LAK on r2SCAN geometries gives a Ga atom (bonded to 4 O at 1.79 to 1.86 Å) in a-In–Ga–Zn–O with cation ratio In:Ga:Zn = 1:3:2 (undefected host, quenched structure no. 8) (remark: such values missed their lab check; a learned potential made the glass) a ⁷¹Ga quadrupole coupling constant (C_Q) of -14.5 MHz.

r2SCAN gives an O atom (of a hydroxyl; neighbours In at 2.15 Å (which has 5 O), In at 2.17 Å (5 O), In at 2.52 Å (6 O); H at 0.989 Å; 0.99 Å from the defect) at an O vacancy holding two H (charge +2; as one H on metal and a hydroxyl; the missing O was bonded to 4 In; nearest metals In at 2.0 Å, In at 2.3 Å, In at 2.4 Å, In at 2.9 Å and In at 4.0 Å) in glassy In₂O₃ (remark: not checked against measurements; a learned potential made the glass; without the cell's charged background, about 0.2 eV higher per unit of positive charge; with the core hole its sign may differ) an O 1s binding energy shift in the initial-state approximation, relative to the O mean in the pristine film of 0.84 eV and a ΔEB(O 1s, initial state) with respect to the same site in the defect-free cell of 1.53 eV.

r2SCAN gives an O atom (bonded to 2 In and 2 Zn; 2.98 Å from the defect) at interstitial H (charge -1; as a hydroxyl; nearest metals Zn at 2.3 Å, In at 2.5 Å, In at 2.7 Å, In at 2.8 Å and In at 2.9 Å) in amorphous In-Zn oxide (In:Zn = 2:1) (remark: such values missed their lab check; a learned potential made the glass; it may ionize in a larger cell; metals trap two of the electrons, and in HSE06 such forms are almost never as stable as charge +1) a ¹⁷O quadrupolar coupling constant C_Q of -1.37 MHz and an EFG asymmetry parameter η of 0.77.

ωB97M-V without VV10//ωB97X-D3(BJ) predicts that gaseous Pt(CO)3(py) (name: tricarbonyl(pyridine)platinum) (remark: not checked against measurements) has an electronic contribution to the mean static polarizability of 22.2 Å³.

ωB97M-V//ωB97X-D3(BJ) predicts that the gas-phase oxidative addition MoHCp(CO)2 + CH3CH2I → MoH(C2H5)CpI(CO)2 has an Eckart-barrier tunneling enhancement factor at the highest saddle point at 100 °C of 1.1, an Eckart-barrier tunneling enhancement factor at the highest saddle point at 200 °C of 1.1, an Eckart-barrier tunneling enhancement factor at the highest saddle point at 300 °C of 1.1 and an Eckart-barrier tunneling enhancement factor at the highest saddle point at 400 °C of 1.

transition-state theory on RPBE with r2SCAN+rVV10's prefactor predicts that a single Pb adatom on Cu(110) (remark: the same calculation in r2SCAN+rVV10 missed its lab check on barriers; the prefactor is assumed, and may be tenfold off) has a surface exchange rate per path for the adatom at 25 °C of 790000 s⁻¹, a surface exchange rate per path for the adatom at 100 °C of 1.4e+07 s⁻¹, a surface exchange rate per path for the adatom at 250 °C of 3.4e+08 s⁻¹ and a surface exchange rate per path for the adatom at 400 °C of 2.1e+09 s⁻¹.

rev-vdW-DF2 gives the reaction SiF3* → SiF2* + F* on Si-terminated HfSi(210) (axes b < c < a) a breaking Si-F bond distance at the TS of 2.41 Å, a transition-state imaginary-mode wavenumber with immobile slab atoms, sign dropped of 142 1/cm, a net adsorbate charge at the transition state from Bader analysis of -0.95 e and a ZPE(TS) − ZPE(reactant state) of -0.02 eV.

LAK on r2SCAN geometries gives an In atom (bonded to 7 O; to 6 O without the defect; 3.79 Å from the defect) at interstitial H (charge -1; as H on metal; nearest metals In at 1.9 Å, In at 1.9 Å, In at 2.8 Å, Ga at 3.0 Å and Ga at 3.1 Å) in a-In–Ga–Zn–O with cation ratio In:Ga:Zn = 2:3:1 (remark: such values missed their lab check, which had only other elements; a learned potential made the glass; usually not the lowest form at this charge; includes a lasting rearrangement of the glass) a ¹¹⁵In C_Q of -93 MHz.

r2SCAN on HSE06 geometries predicts that O on As's site next to Se on As's site in zinc-blende GaAs (F-43m) (charge +1, spin 1/2, about Cs symmetry, nucleus: Ga with 4 As at 2.44 to 2.46 Å, 4.09 Å from the atom with the most spin, mean of 2 alike) (remark: this charge is never the stable one) has a N↑ − N↓ in the atom's Voronoi cell of 0.025 electrons.

HSE06 gives C on O's site next to W on Hf's site in monoclinic HfO2 (P21/c) (charge +1, spin 1/2, on the O site with 4 Hf at a mean 2.20 Å, about C1 symmetry, nucleus: O with 1 W at 1.96 Å and 2 Hf at 2.15 to 2.16 Å, 2.62 Å from the atom with the most spin) (remark: this charge is never the stable one) an isotropic ¹⁷O hyperfine constant A_iso of -10.4 MHz, a ¹⁷O anisotropic HFCC A_aniso (A∥ = A_iso + 2A_aniso) of -5.11 MHz, a ¹⁷O nuclear quadrupole coupling e²Qq/h of -3.18 MHz, an EFG asymmetry parameter η of 0.23, a N↑ − N↓ in the atom's Voronoi cell of 0.028 electrons and a l = 0 projected spin population in the atom's PAW sphere of 0.001 electrons.

r2SCAN gives an O atom (bonded to 1 In and 3 Zn; 3.58 Å from the defect) at interstitial H (charge -1; as a hydroxyl; nearest metals Zn at 2.5 Å, In at 2.5 Å, Zn at 2.6 Å, In at 2.7 Å and Zn at 2.7 Å) in amorphous In-Zn mixed oxide with a molar In-to-Zn ratio of 1:3 (remark: such values missed their lab check; a learned potential made the glass; it may ionize in a larger cell; metals trap two of the electrons, and in HSE06 such forms are almost never as stable as charge +1) a ¹⁷O quadrupolar coupling constant C_Q of -2.03 MHz and an EFG asymmetry parameter η of 0.64.

ωB97M-V//ωB97X-D3(BJ) gives the gas-phase dissociative ionization e⁻ + MgCp(OSiMe3) → Mg(OSiMe3) + Cp⁺ + 2 e⁻ (remark: not checked against measurements) a thermochemical reaction threshold ΔE(0 K) of 11.93 eV.